crystal; functional; remark; result
Pnma Sb2Se3(100) on Pm-3m CsPbF3(110); r2SCAN+rVV10; -; "work of separation (WoS) 0.267 J m-2; shortest interatomic distance across the interface 2.33 angstrom; dipole-induced potential shift at the interface 0.146 eV"
Rh (001)/NaTaO3 (001) interface; r2SCAN+rVV10; this method failed a lab check: a work of adhesion's change between two substrates; "interfacial cleavage energy 1.44 J m-2; W_adh (upper limit 2 × metal surface energy) 1.44 J m-2; Young's contact angle 122 °"
film of LuNiSb (110) on hexagonal MoTe2 (0001); r2SCAN+rVV10; -; "work of separation (WoS) 0.783 J m-2; shortest interatomic distance across the interface 2.52 angstrom; dipole-induced potential shift at the interface -0.393 eV"
P21/m Pt6Si5(001) on R3m GeTe(11-20); r2SCAN+rVV10; this method failed a lab check: work of separation; work of separation (WoS) 1.52 J m-2
film of Mo3Si (100) on NiMnSb (111), lattice match 2; r2SCAN+rVV10; -; "work of separation (WoS) 3.59 J m-2; shortest interatomic distance across the interface 2.38 angstrom; contact potential difference Φ(Mo3Si) − Φ(NiMnSb) 0.267 eV"
film of Ni3Se2 (10-11) on Ca4Bi2O (001); r2SCAN+rVV10; this method failed a lab check: work of separation; work of separation (WoS) 0.771 J m-2
Fm-3m Al(100) on P21/c HfO2(111); r2SCAN+rVV10; this method failed a lab check: work of separation; work of separation (WoS) 0.996 J m-2
film of SrZnO2 (001) on CuGaO2 (11-20); r2SCAN+rVV10; -; "work of separation (WoS) 1.29 J m-2; shortest interatomic distance across the interface 1.93 angstrom; dipole-induced potential shift at the interface -0.607 eV"
film of Sn (100) on Ir4Si5 (001); r2SCAN+rVV10; -; "work of separation (WoS) 1.88 J m-2; shortest interatomic distance across the interface 2.70 angstrom; contact potential difference Φ(Sn) − Φ(Ir4Si5) -0.698 eV"
film of BaS (100) on InAs (110), lattice match 2; r2SCAN+rVV10; -; "work of separation (WoS) 0.483 J m-2; shortest interatomic distance across the interface 2.71 angstrom; dipole-induced potential shift at the interface -1.86 eV"
film of XeF3 (010) on HfS2 (0001); r2SCAN+rVV10; -; "work of separation (WoS) 0.203 J m-2; shortest interatomic distance across the interface 2.95 angstrom; dipole-induced potential shift at the interface 0.0171 eV"
film of Ta5Si3 (110) on hexagonal La (0001); r2SCAN+rVV10; -; "work of separation (WoS) 3.20 J m-2; shortest interatomic distance across the interface 2.90 angstrom; contact potential difference Φ(Ta5Si3) − Φ(La) 0.745 eV"